DFT results

formula, system, functional, remark, l = 0 component of the spin population in the atom's PAW augmentation sphere [electrons], α minus β p-electron population in the atom's PAW sphere [electrons], d-orbital spin population in the atom's PAW sphere [electrons]
InGaZnO4 in a low-density amorphous state at 4.75 g/cm³, "In atom (neighbours O at 2.06, 2.07, 2.13, 2.25, 2.28 and 2.31 Å; nearest metal Ga at 3.01 Å; 6.8 Å from the defect) at an O vacancy holding one H (charge 0; as H on metal; the missing O was bonded to 3 In; nearest metals In at 2.2 Å, In at 2.3 Å, In at 2.4 Å, Zn at 3.2 Å and In at 3.7 Å)", HSE06 on r²SCAN geometries, a learned potential made the glass; it may ionize in a larger cell; this form is never the stable one in HSE06, 0.003, 0.001, 0.000